Relaxed structures from a DFT study of a Ge dangling bond (backed by two Si and one Ge) near the interface of SiO2 on relaxed Si0.25Ge0.75(001)

They can include metastable forms and reference structures, such as a clean host or a free molecule. Learned potentials proposed many of the starting structures, and made any amorphous part.

A reaction's end (Ge70H4O72Si66), relaxed in r2SCAN:
212
Lattice="11.2212 0 0 0 11.2212 0 0.0683 0.5976 30.4881" pbc="T T T"
O 10.578 5.564 0.108
O 11.141 0.322 0.351
O 3.575 11.127 0.435
Ge 6.678 1.173 0.505
Ge 1.676 7.424 0.491
O 5.369 9.298 0.466
Si 4.798 4.82 0.704
Si 6.683 6.38 0.723
Si 0.972 1.494 0.81
Si 10.088 10.377 0.828
Si 9.638 4.492 0.891
Si 5.883 8.367 1.719
Si 2.762 0.378 1.815
Ge 5.667 2.936 1.925
Ge 2.91 5.81 1.87
Ge 8.345 0.185 2.034
Ge 0.1 8.645 1.962
Ge 11.05 3.035 2.111
Ge 8.31 5.746 2.322
Ge 4.173 1.601 3.327
Ge 1.456 4.405 3.333
Ge 4.299 7.259 3.285
Ge 7.047 9.817 3.323
Ge 1.582 10.027 3.314
Ge 9.86 7.268 3.421
Ge 9.709 1.594 3.52
Ge 7.009 4.19 3.587
Ge 0.034 0.131 4.748
Si 2.912 8.618 4.743
Ge 5.584 11.302 4.689
Si 2.825 3.001 4.756
Ge 5.565 5.74 4.793
Ge 0.027 5.78 4.778
Si 8.474 8.607 4.826
Si 8.431 2.936 4.989
Ge 1.432 1.591 6.135
Ge 1.469 7.219 6.124
Ge 7.057 7.162 6.145
Ge 6.993 1.482 6.191
Si 4.17 4.357 6.175
Si 9.854 4.375 6.204
Si 4.226 9.967 6.156
Si 9.852 9.974 6.172
Ge 2.838 0.149 7.546
Ge 5.626 8.585 7.542
Ge 0.019 2.974 7.571
Ge 5.582 2.952 7.554
Ge 2.813 5.765 7.565
Ge 8.452 5.758 7.581
Ge 0.022 8.587 7.561
Ge 8.457 11.337 7.583
Ge 4.194 1.571 9.011
Ge 9.835 1.564 9
Ge 7.043 4.323 8.985
Ge 1.425 4.354 9.004
Ge 4.215 7.186 8.98
Ge 9.823 7.19 9.007
Ge 7.044 9.945 8.999
Ge 1.445 9.964 9.002
Si 2.828 2.985 10.396
Si 8.46 2.96 10.386
Ge 5.599 5.738 10.379
Ge 11.201 5.729 10.407
Si 2.844 8.574 10.394
Si 8.425 8.582 10.395
Ge 5.626 11.367 10.402
Ge 11.237 11.358 10.423
Ge 1.452 1.602 11.802
Ge 7.069 1.587 11.787
Si 9.807 4.317 11.786
Si 4.19 4.355 11.765
Ge 1.436 7.146 11.761
Ge 7.022 7.168 11.764
Si 9.795 9.946 11.753
Si 4.228 9.952 11.757
Ge 8.407 5.717 13.148
Ge 11.156 8.512 13.104
Ge 5.64 3.044 13.151
Ge 11.231 2.994 13.224
Ge 2.803 5.699 13.205
Ge 5.574 8.553 13.182
Ge 2.894 11.37 13.157
Ge 8.476 11.365 13.188
Ge 1.371 9.942 14.415
Ge 4.326 1.607 14.585
Ge 9.805 1.616 14.649
Ge 9.833 7.037 14.588
Ge 4.119 7.176 14.627
Ge 7.09 9.889 14.565
Ge 1.42 4.34 14.74
Ge 6.965 4.452 14.673
Si 8.495 8.495 15.935
Si 2.635 8.571 15.912
Ge 0.066 11.344 15.945
Si 2.861 2.867 16.05
Si 8.475 3.133 16.009
Ge 5.733 11.305 15.986
Ge 5.544 5.915 16.135
Ge 11.17 5.703 16.212
Ge 3.728 10.351 17.041
Si 2.015 0.864 17.132
Si 10.316 9.477 17.081
Si 7.129 1.635 17.202
Si 0.814 7.768 17.246
Si 4.234 4.308 17.385
Si 7.046 7.361 17.435
Ge 10.081 3.94 17.675
H 9.294 1.785 18.203
O 8.588 1.078 18.335
O 7.703 6.261 18.415
Si 5.528 2.685 18.541
O 3.278 5.093 18.511
O 6.469 8.543 18.451
H 3.947 9.998 18.508
O 9.907 9.947 18.633
O 1.855 0.816 18.797
O 1.028 7.691 18.898
O 4.375 1.6 18.983
Si 8.899 5.453 19.165
Si 9.076 11.064 19.415
Si 2.936 1.587 19.728
O 0.889 5.216 19.706
O 9.934 6.607 19.723
Si 2.382 4.634 19.785
O 2.31 3.049 19.886
O 6.268 3.159 19.899
Si 6.649 9.196 19.919
O 7.659 10.478 19.895
Si 0.304 6.705 19.964
O 10.012 0.607 20.492
O 8.183 4.827 20.512
O 5.221 9.725 20.496
Si 6.743 4.264 20.968
O 5.6 5.412 21.016
O 7.219 8.111 20.995
O 3.193 0.978 21.188
O 2.998 5.144 21.18
O 4.02 7.516 21.253
O 0.632 7.193 21.469
Si 4.257 5.98 21.699
Si 4.444 8.998 21.732
Si 10.586 11.463 21.984
O 3.144 9.815 22.212
O 10.036 9.959 22.17
O 0.968 11.429 22.223
O 6.856 3.491 22.373
Si 2.581 11.331 22.391
Si 6.969 8.017 22.599
O 5.566 8.799 22.912
O 9.93 1.258 23.042
O 6.924 6.488 23.111
Si 0.516 6.92 23.051
O 4.266 5.845 23.313
O 11.027 5.505 23.371
O 8.166 8.673 23.419
Si 9.683 9.15 23.517
O 10.79 8.023 23.742
O 3.123 0.637 23.819
O 1.959 6.993 23.759
Si 6.58 3.064 23.898
O 5.199 2.25 24.061
O 7.727 2.018 24.347
Si 9.338 1.978 24.365
O 9.857 3.482 24.363
Si 3.227 6.307 24.471
Si 10.146 5.024 24.638
Si 7.184 5.945 24.626
O 6.585 4.441 24.773
O 8.784 5.875 24.823
O 9.695 10.113 24.775
Si 4.099 1.391 24.875
O 2.807 5.01 25.324
O 3.926 7.397 25.435
O 9.818 1.248 25.729
O 3.189 2.438 25.693
O 6.523 7.011 25.664
O 10.989 5.179 26.001
Si 10.242 10.937 26.011
O 4.786 11.599 25.952
O 0.634 10.809 26.118
Si 3.226 3.884 26.395
Si 5.195 7.603 26.419
O 5.231 9.168 26.853
O 4.669 4.197 27.047
Si 4.527 10.594 27.213
O 9.596 10.306 27.354
O 2.92 10.447 27.369
Si 1.441 11.045 27.51
O 2.201 3.865 27.619
Si 10.743 5.099 27.588
O 1.348 1.396 27.827
O 5.028 6.718 27.765
O 9.239 5.602 27.939
O 10.954 3.574 28.14
Si 5.252 5.168 28.196
O 6.814 4.763 28.318
O 0.594 6.108 28.277
Si 1.19 2.89 28.393
Si 10.311 9.761 28.699
O 0.65 10.239 28.673
O 5.056 11.167 28.653
O 10.349 8.163 28.875
Si 8.079 5.439 29.053
Si 0.187 7.088 29.509
O 4.529 4.972 29.631
H 7.432 2.319 29.747
O 7.537 6.836 29.727
O 9.498 10.399 29.934
O 1.564 2.868 29.957
O 8.676 4.481 30.237
Si 5.104 11.341 30.291
H 2.749 9.043 30.449

A reaction's end (Ge70H4O72Si66), relaxed in r2SCAN:
212
Lattice="11.2212 0 0 0 11.2212 0 0.0683 0.5976 30.4881" pbc="T T T"
O 10.574 5.561 0.087
O 11.147 0.311 0.355
O 3.582 11.126 0.439
Ge 6.685 1.174 0.497
Ge 1.676 7.423 0.478
O 5.383 9.3 0.45
Si 4.804 4.817 0.712
Si 6.687 6.385 0.72
Si 0.98 1.484 0.807
Si 10.094 10.37 0.842
Si 9.637 4.494 0.88
Si 5.892 8.375 1.712
Si 2.773 0.379 1.82
Ge 5.684 2.937 1.929
Ge 2.917 5.817 1.868
Ge 8.353 0.192 2.037
Ge 0.115 8.643 1.968
Ge 11.06 3.041 2.097
Ge 8.321 5.753 2.316
Ge 4.188 1.604 3.329
Ge 1.468 4.407 3.328
Ge 4.312 7.266 3.282
Ge 7.058 9.821 3.322
Ge 1.599 10.027 3.317
Ge 9.876 7.268 3.422
Ge 9.726 1.601 3.517
Ge 7.03 4.194 3.588
Ge 0.054 0.139 4.746
Si 2.934 8.625 4.748
Ge 5.603 11.309 4.693
Si 2.844 3.009 4.753
Ge 5.585 5.749 4.789
Ge 0.047 5.784 4.78
Si 8.493 8.614 4.823
Si 8.457 2.945 4.992
Ge 1.456 1.597 6.134
Ge 1.492 7.224 6.126
Ge 7.081 7.169 6.145
Ge 7.016 1.49 6.193
Si 4.193 4.366 6.172
Si 9.882 4.382 6.211
Si 4.249 9.974 6.163
Si 9.873 9.981 6.17
Ge 2.865 0.162 7.55
Ge 5.657 8.595 7.545
Ge 0.054 2.983 7.577
Ge 5.608 2.965 7.555
Ge 2.842 5.774 7.566
Ge 8.48 5.769 7.583
Ge 0.047 8.599 7.561
Ge 8.484 11.347 7.584
Ge 4.225 1.584 9.016
Ge 9.864 1.574 8.999
Ge 7.073 4.335 8.989
Ge 1.466 4.361 9.013
Ge 4.249 7.195 8.979
Ge 9.854 7.2 9.011
Ge 1.472 9.977 9.003
Ge 7.079 9.952 9.006
Si 2.875 3.001 10.416
Si 8.495 2.972 10.387
Ge 11.237 5.739 10.406
Ge 5.638 5.757 10.385
Si 2.879 8.586 10.387
Si 8.461 8.592 10.407
Ge 0.046 11.376 10.426
Ge 5.663 11.383 10.402
Si 4.262 9.966 11.747
Ge 1.479 1.621 11.808
Ge 7.112 1.597 11.792
Si 9.844 4.331 11.787
Si 4.252 4.373 11.787
Ge 1.478 7.155 11.753
Ge 7.061 7.179 11.784
Si 9.834 9.961 11.762
Ge 11.205 8.522 13.098
Ge 2.928 11.385 13.142
Ge 0.04 3.018 13.237
Ge 5.717 3.066 13.178
Ge 2.847 5.721 13.208
Ge 8.456 5.724 13.166
Ge 5.613 8.586 13.184
Ge 8.513 11.378 13.2
Ge 1.418 9.949 14.408
Ge 4.372 1.607 14.554
Ge 9.883 7.062 14.591
Ge 4.163 7.206 14.625
Ge 7.11 9.923 14.585
Ge 9.839 1.636 14.665
Ge 1.448 4.385 14.744
Ge 7.085 4.434 14.734
Si 8.533 8.515 15.923
Si 2.686 8.602 15.93
Ge 0.087 11.343 15.917
Si 2.901 2.879 15.998
Ge 5.788 11.391 15.993
Si 8.567 3.09 16.134
Ge 5.609 5.934 16.101
Ge 11.218 5.761 16.247
Si 2.05 0.862 17.049
Ge 3.799 10.392 17.019
Si 10.325 9.515 17.096
Si 7.229 1.58 17.346
Si 4.3 4.314 17.302
Si 0.846 7.845 17.257
Si 7.125 7.327 17.418
Ge 10.252 3.946 17.749
O 8.38 0.89 18.328
O 7.795 6.184 18.347
O 3.282 5.064 18.439
Si 5.574 2.752 18.532
O 6.549 8.472 18.467
H 3.982 10.092 18.507
O 9.901 9.944 18.639
O 1.831 0.813 18.74
O 1.037 7.826 18.93
O 4.281 1.851 19.084
H 1.053 3.018 19.137
Si 8.983 5.458 19.192
Si 8.999 11.06 19.381
Si 2.84 1.604 19.692
O 1.923 3.094 19.662
Si 2.393 4.738 19.718
O 9.95 6.681 19.747
O 0.961 5.4 19.783
O 6.288 3.265 19.89
Si 0.302 6.873 20.008
Si 6.688 9.094 19.951
O 7.714 10.333 20.058
O 5.21 9.591 20.444
O 9.966 0.585 20.478
O 8.237 4.876 20.549
Si 6.787 4.324 20.987
O 7.176 7.976 21.034
O 3.157 4.878 21.107
O 5.66 5.496 21.053
O 3.001 1.161 21.208
O 3.861 7.438 21.248
O 0.604 7.32 21.529
Si 4.254 5.924 21.694
Si 4.377 8.929 21.67
Si 10.514 11.427 21.962
O 3.133 9.873 22.071
O 9.959 9.933 22.197
O 0.903 11.367 22.221
O 6.858 3.526 22.385
Si 2.514 11.347 22.366
Si 6.903 7.958 22.63
O 5.464 8.706 22.879
O 9.902 1.239 23.033
Si 0.466 6.985 23.104
O 6.872 6.45 23.192
O 4.176 5.793 23.298
O 11.001 5.547 23.373
O 8.071 8.669 23.45
Si 9.587 9.159 23.555
O 3.101 0.619 23.789
O 1.916 7.035 23.804
O 10.711 8.046 23.818
Si 6.568 3.056 23.898
O 5.192 2.22 24.02
O 7.719 2.017 24.347
O 9.861 3.478 24.308
Si 9.33 1.975 24.35
Si 3.187 6.31 24.481
Si 10.134 5.013 24.634
Si 7.163 5.909 24.694
Si 4.083 1.38 24.845
O 6.554 4.406 24.816
O 9.581 10.137 24.802
O 8.764 5.84 24.859
O 2.767 5.022 25.343
O 3.939 7.384 25.417
O 9.823 1.27 25.725
O 3.186 2.449 25.651
O 6.52 6.977 25.741
O 4.758 11.588 25.93
O 10.982 5.14 25.996
Si 10.199 10.946 26.017
O 0.591 10.774 26.101
Si 3.209 3.879 26.388
Si 5.175 7.591 26.445
O 5.208 9.162 26.856
O 4.647 4.197 27.048
Si 4.503 10.592 27.203
O 2.894 10.443 27.342
O 9.568 10.336 27.377
Si 1.411 11.03 27.485
O 2.183 3.839 27.608
Si 10.734 5.088 27.586
O 1.309 1.384 27.783
O 4.966 6.715 27.79
O 9.229 5.595 27.928
O 10.94 3.569 28.156
Si 5.226 5.163 28.205
O 6.796 4.781 28.307
O 0.586 6.108 28.258
Si 1.172 2.868 28.383
O 5.03 11.171 28.64
Si 10.296 9.763 28.704
O 0.637 10.235 28.665
O 10.341 8.162 28.856
Si 8.068 5.445 29.045
Si 0.182 7.089 29.492
O 4.523 4.949 29.645
H 7.443 2.318 29.741
O 7.535 6.844 29.718
O 1.573 2.828 29.939
O 9.496 10.383 29.955
O 8.664 4.487 30.23
Si 5.105 11.343 30.281
H 2.747 9.042 30.432

A reaction's end (Ge70H4O72Si66), relaxed in r2SCAN:
212
Lattice="11.2212 0 0 0 11.2212 0 0.0683 0.5976 30.4881" pbc="T T T"
O 10.556 5.577 0.098
O 11.138 0.322 0.347
O 3.572 11.123 0.443
Ge 6.67 1.18 0.5
Ge 1.665 7.428 0.48
O 5.374 9.3 0.455
Si 4.793 4.822 0.71
Si 6.679 6.383 0.719
Si 0.975 1.488 0.809
Si 10.082 10.379 0.821
Si 9.631 4.498 0.89
Si 5.882 8.373 1.714
Si 2.76 0.377 1.822
Ge 5.665 2.941 1.929
Ge 2.903 5.82 1.865
Ge 8.341 0.193 2.026
Ge 0.095 8.65 1.958
Ge 11.053 3.043 2.1
Ge 8.305 5.753 2.321
Ge 4.169 1.608 3.329
Ge 1.453 4.414 3.328
Ge 4.294 7.27 3.28
Ge 7.043 9.827 3.319
Ge 1.576 10.03 3.315
Ge 9.856 7.277 3.418
Ge 9.708 1.604 3.511
Ge 7.006 4.197 3.589
Ge 0.031 0.143 4.744
Si 2.909 8.627 4.744
Ge 5.583 11.312 4.688
Si 2.823 3.012 4.753
Ge 0.025 5.79 4.774
Ge 5.562 5.752 4.789
Si 8.472 8.618 4.821
Si 8.433 2.945 4.986
Ge 1.429 1.603 6.13
Ge 1.466 7.229 6.122
Ge 7.055 7.175 6.141
Ge 6.991 1.494 6.189
Si 4.168 4.37 6.172
Si 9.854 4.387 6.201
Si 4.223 9.979 6.156
Si 9.848 9.987 6.168
Ge 2.836 0.165 7.543
Ge 5.626 8.599 7.539
Ge 0.021 2.989 7.569
Ge 5.581 2.967 7.551
Ge 2.811 5.777 7.563
Ge 8.451 5.772 7.576
Ge 0.019 8.601 7.558
Ge 8.455 11.35 7.581
Ge 4.194 1.588 9.01
Ge 9.832 1.582 8.992
Ge 7.041 4.342 8.983
Ge 1.427 4.367 9.006
Ge 4.215 7.202 8.975
Ge 9.821 7.204 9.005
Ge 1.441 9.982 8.997
Ge 7.044 9.957 9
Si 2.835 3.004 10.402
Si 8.46 2.978 10.38
Ge 11.201 5.745 10.404
Ge 5.601 5.76 10.378
Si 2.845 8.594 10.384
Si 8.423 8.592 10.397
Ge 5.627 11.385 10.399
Ge 11.231 11.379 10.417
Ge 1.44 7.167 11.749
Si 9.791 9.967 11.747
Ge 1.447 1.619 11.796
Ge 7.07 1.606 11.783
Si 9.804 4.336 11.782
Si 4.202 4.378 11.772
Ge 7.021 7.183 11.775
Si 4.228 9.967 11.75
Ge 11.156 8.532 13.088
Ge 2.893 11.389 13.144
Ge 11.228 3.014 13.218
Ge 5.663 3.075 13.16
Ge 2.81 5.731 13.2
Ge 8.405 5.725 13.158
Ge 5.574 8.581 13.188
Ge 8.466 11.378 13.186
Ge 1.382 9.947 14.405
Ge 4.339 1.614 14.562
Ge 9.79 1.641 14.635
Ge 9.831 7.072 14.572
Ge 4.125 7.202 14.636
Ge 7.063 9.932 14.584
Ge 1.397 4.396 14.719
Ge 7.01 4.443 14.716
Si 8.493 8.529 15.916
Si 2.631 8.59 15.933
Ge 11.251 11.348 15.909
Si 2.876 2.936 15.988
Ge 5.75 11.393 16.016
Si 8.505 3.104 16.073
Ge 5.564 5.936 16.131
Ge 11.142 5.74 16.207
Si 2.038 0.9 16.932
Ge 3.748 10.376 17.042
Si 10.311 9.488 17.087
Si 0.8 7.781 17.245
Si 7.245 1.582 17.331
Si 4.267 4.312 17.369
Si 7.085 7.364 17.43
Ge 10.186 3.902 17.665
O 8.402 0.886 18.309
O 7.765 6.234 18.359
Si 5.541 2.668 18.51
O 3.307 5.044 18.532
O 6.526 8.533 18.47
H 3.879 10.08 18.537
O 9.922 9.942 18.633
O 1.774 0.851 18.81
O 4.302 1.592 18.866
O 0.983 7.693 18.904
H 0.872 1.137 19.055
Si 8.924 5.389 19.132
Si 9.025 11.066 19.37
O 0.92 5.228 19.73
Si 2.987 1.631 19.761
Si 2.398 4.63 19.803
O 9.922 6.537 19.78
O 2.256 3.031 19.91
O 6.049 3.132 19.981
Si 0.289 6.7 19.983
Si 6.692 9.135 19.963
O 7.756 10.349 20.078
O 10.051 0.601 20.424
O 8.134 4.71 20.412
O 5.245 9.677 20.502
Si 6.7 4.235 20.962
O 5.627 5.448 21.049
O 7.173 7.98 21.008
O 3.252 0.952 21.168
O 3.04 5.08 21.202
O 3.977 7.497 21.268
O 0.631 7.199 21.482
Si 4.265 5.971 21.721
Si 4.452 8.968 21.736
Si 10.593 11.465 21.929
O 0.994 11.458 22.131
O 3.161 9.813 22.208
O 10.078 9.96 22.163
O 6.862 3.496 22.381
Si 2.594 11.322 22.38
Si 6.967 7.965 22.616
O 5.561 8.75 22.924
O 9.957 1.26 23
Si 0.517 6.934 23.067
O 6.937 6.454 23.169
O 4.268 5.842 23.334
O 11.03 5.52 23.393
O 8.176 8.668 23.377
Si 9.685 9.16 23.503
O 3.114 0.652 23.803
O 1.963 7.006 23.769
O 10.796 8.04 23.758
Si 6.596 3.043 23.9
O 5.209 2.234 24.056
O 7.74 1.979 24.316
Si 9.352 1.97 24.326
O 9.838 3.485 24.314
Si 3.225 6.311 24.486
Si 10.149 5.012 24.649
Si 7.196 5.914 24.678
O 6.615 4.4 24.807
O 9.664 10.124 24.762
Si 4.1 1.39 24.87
O 8.796 5.868 24.876
O 2.792 5.014 25.33
O 3.928 7.394 25.454
O 9.851 1.259 25.694
O 3.195 2.443 25.684
O 6.522 6.978 25.712
O 4.775 11.587 25.943
O 10.996 5.116 26.013
Si 10.241 10.94 25.992
O 0.632 10.789 26.1
Si 3.219 3.885 26.395
Si 5.193 7.595 26.445
O 5.237 9.164 26.864
O 4.659 4.206 27.048
Si 4.522 10.588 27.213
O 9.592 10.326 27.343
O 2.914 10.434 27.359
Si 1.436 11.033 27.494
O 2.191 3.854 27.616
Si 10.74 5.075 27.601
O 1.342 1.386 27.803
O 5.007 6.721 27.796
O 9.233 5.582 27.939
O 10.951 3.558 28.174
Si 5.239 5.166 28.209
O 6.803 4.764 28.322
O 0.584 6.101 28.275
Si 1.191 2.872 28.395
O 5.042 11.174 28.65
Si 10.303 9.766 28.686
O 0.644 10.236 28.662
O 10.341 8.166 28.85
Si 8.072 5.435 29.054
Si 0.173 7.092 29.497
O 4.519 4.957 29.641
H 7.421 2.326 29.741
O 7.535 6.836 29.723
O 9.494 10.399 29.925
O 1.588 2.837 29.952
O 8.665 4.479 30.242
Si 5.099 11.345 30.289
H 2.737 9.048 30.436

A reaction's end (Ge70H4O72Si66), relaxed in HSE06:
212
Lattice="11.2212 0 0 0 11.2212 0 0.0683 0.5976 30.4881" pbc="T T T"
O 10.562 5.577 0.121
O 11.139 0.313 0.371
Ge 6.679 1.169 0.504
Ge 1.671 7.418 0.5
O 5.375 9.292 0.47
O 3.585 11.118 0.451
Si 4.8 4.826 0.723
Si 6.684 6.377 0.745
Si 0.971 1.487 0.806
Si 10.089 10.368 0.839
Si 9.635 4.498 0.904
Si 5.883 8.367 1.727
Si 2.762 0.379 1.817
Ge 5.67 2.932 1.927
Ge 2.908 5.811 1.883
Ge 8.343 0.183 2.037
Ge 0.102 8.64 1.975
Ge 11.056 3.037 2.112
Ge 8.311 5.747 2.342
Ge 4.171 1.605 3.332
Ge 1.459 4.403 3.342
Ge 4.298 7.264 3.292
Ge 7.048 9.815 3.33
Ge 1.583 10.031 3.32
Ge 9.862 7.272 3.435
Ge 9.709 1.596 3.52
Ge 7.006 4.184 3.594
Ge 0.034 0.134 4.749
Si 2.914 8.624 4.749
Ge 5.583 11.302 4.689
Si 2.827 3.003 4.763
Ge 5.565 5.742 4.793
Ge 0.028 5.779 4.785
Si 8.474 8.609 4.835
Si 8.434 2.936 4.993
Ge 1.432 1.591 6.138
Ge 1.471 7.222 6.127
Ge 7.057 7.162 6.148
Ge 6.992 1.481 6.192
Si 4.171 4.36 6.177
Si 9.854 4.376 6.207
Si 4.226 9.971 6.16
Si 9.853 9.978 6.175
Ge 2.839 0.151 7.548
Ge 5.626 8.587 7.542
Ge 0.02 2.976 7.573
Ge 5.583 2.955 7.553
Ge 2.814 5.768 7.567
Ge 8.453 5.759 7.583
Ge 0.022 8.59 7.562
Ge 8.458 11.339 7.584
Ge 4.195 1.575 9.013
Ge 9.835 1.567 9.001
Ge 7.044 4.325 8.986
Ge 1.426 4.356 9.006
Ge 4.215 7.191 8.981
Ge 9.824 7.193 9.009
Ge 7.046 9.946 9
Ge 1.447 9.966 9.004
Si 2.829 2.989 10.398
Si 8.462 2.963 10.386
Ge 5.6 5.742 10.378
Ge 11.202 5.732 10.407
Si 2.846 8.577 10.396
Si 8.425 8.584 10.397
Ge 5.627 11.369 10.401
Ge 11.239 11.362 10.424
Ge 1.453 1.604 11.804
Ge 7.071 1.59 11.785
Si 9.808 4.32 11.784
Si 4.192 4.359 11.763
Ge 1.439 7.149 11.761
Ge 7.022 7.171 11.766
Si 9.796 9.949 11.75
Si 4.229 9.954 11.755
Ge 5.641 3.047 13.147
Ge 8.409 5.718 13.147
Ge 11.157 8.516 13.101
Ge 11.231 2.999 13.223
Ge 2.806 5.702 13.204
Ge 5.572 8.557 13.182
Ge 2.897 11.372 13.156
Ge 8.479 11.368 13.184
Ge 1.373 9.944 14.414
Ge 4.328 1.609 14.58
Ge 9.803 1.621 14.647
Ge 9.834 7.043 14.585
Ge 4.117 7.182 14.63
Ge 7.093 9.893 14.56
Ge 1.42 4.347 14.736
Ge 6.967 4.452 14.671
Si 8.497 8.5 15.93
Si 2.629 8.575 15.916
Ge 0.07 11.351 15.935
Si 2.862 2.871 16.038
Si 8.479 3.136 16.008
Ge 5.731 11.309 15.976
Ge 5.549 5.916 16.129
Ge 11.166 5.71 16.205
Ge 3.726 10.359 17.033
Si 2.02 0.873 17.121
Si 10.318 9.487 17.071
Si 7.125 1.64 17.196
Si 0.805 7.772 17.245
Si 4.234 4.306 17.37
Si 7.056 7.358 17.428
Ge 10.102 3.936 17.668
H 9.27 1.778 18.206
O 8.568 1.081 18.342
O 7.727 6.257 18.392
O 6.477 8.531 18.448
Si 5.518 2.687 18.529
O 3.281 5.088 18.495
H 3.951 10.006 18.501
O 9.902 9.965 18.616
O 1.853 0.834 18.783
O 1.008 7.689 18.897
O 4.368 1.599 18.96
Si 8.905 5.441 19.157
Si 9.07 11.064 19.414
Si 2.936 1.593 19.716
O 0.898 5.213 19.69
O 9.934 6.585 19.737
Si 2.391 4.638 19.772
O 2.323 3.056 19.885
O 6.239 3.163 19.892
Si 6.648 9.19 19.912
O 7.66 10.468 19.89
Si 0.302 6.693 19.964
O 10.001 0.601 20.497
O 8.17 4.808 20.487
O 5.22 9.72 20.477
Si 6.735 4.255 20.96
O 5.603 5.409 21.035
O 7.212 8.113 20.994
O 3.198 0.984 21.172
O 3.006 5.159 21.159
O 4.034 7.523 21.264
O 0.632 7.17 21.471
Si 4.259 5.985 21.702
Si 4.45 9.01 21.725
Si 10.596 11.472 21.984
O 3.152 9.83 22.199
O 10.062 9.968 22.187
O 0.977 11.449 22.209
O 6.861 3.475 22.358
Si 2.588 11.344 22.379
Si 6.967 8.036 22.597
O 5.573 8.831 22.902
O 9.942 1.263 23.044
O 6.912 6.514 23.12
Si 0.51 6.91 23.053
O 4.243 5.843 23.311
O 11.023 5.499 23.38
O 8.168 8.693 23.401
Si 9.687 9.151 23.519
O 10.778 8.011 23.732
O 3.129 0.648 23.808
O 1.944 6.99 23.774
Si 6.587 3.059 23.885
O 5.224 2.221 24.052
O 7.748 2.038 24.344
Si 9.354 1.977 24.37
O 9.898 3.469 24.391
Si 3.218 6.308 24.477
Si 10.144 5.02 24.646
Si 7.172 5.944 24.62
O 6.565 4.442 24.746
O 8.768 5.847 24.811
O 9.691 10.087 24.793
Si 4.11 1.387 24.868
O 2.812 5.016 25.338
O 3.927 7.395 25.433
O 9.814 1.228 25.727
O 3.218 2.451 25.679
O 6.519 7.002 25.669
O 10.969 5.207 26.013
Si 10.236 10.921 26.018
O 4.775 11.591 25.953
O 0.627 10.79 26.122
Si 3.234 3.884 26.399
Si 5.193 7.601 26.419
O 5.226 9.165 26.852
O 4.664 4.203 27.071
Si 4.521 10.588 27.215
O 9.592 10.305 27.367
O 2.915 10.441 27.372
Si 1.436 11.035 27.507
O 2.198 3.846 27.611
Si 10.733 5.096 27.597
O 1.341 1.387 27.809
O 5.028 6.721 27.766
O 9.232 5.593 27.961
O 10.95 3.565 28.121
Si 5.248 5.177 28.213
O 6.806 4.766 28.342
O 0.586 6.092 28.298
Si 1.182 2.877 28.379
Si 10.314 9.758 28.705
O 0.649 10.238 28.676
O 5.048 11.156 28.657
O 10.358 8.161 28.869
Si 8.074 5.438 29.075
Si 0.18 7.083 29.516
O 4.527 4.999 29.647
H 7.434 2.317 29.747
O 7.532 6.831 29.75
O 1.546 2.847 29.943
O 9.506 10.386 29.945
O 8.672 4.481 30.256
Si 5.105 11.331 30.294
H 2.745 9.038 30.459
